Computed values

r²SCAN ΔSCF gives an In atom (neighbours O at 2.14, 2.17, 2.23, 2.26 and 2.35 Å; H at 1.85 Å; nearest metal Zn at 3.11 Å; 1.85 Å from the defect) at interstitial H (charge -1; as H on metal; nearest metals In at 1.8 Å, In at 2.0 Å, Ga at 3.2 Å, Zn at 3.3 Å and Ga at 3.5 Å) in amorphous In-Ga-Zn oxide (In:Ga:Zn = 3:1:1) (remark: not checked against measurements; a learned potential made the glass; usually not the lowest form at this charge; without the cell's charged background, about 0.2 eV higher per unit of positive charge) a core-level In 3d binding-energy shift (relative to its element's mean in the defect-free film) of -0.06 eV.